Computed values

Compound; Space group; Method; Result
LiPbBr3; Pnma; r2SCAN+rVV10; cell volume per atom 26.4 A^3/atom
cubic BaMnVF6; F-43m; PBE; "ρ_calc 4.11 g/cc; cohesive energy 4.87 eV per atom"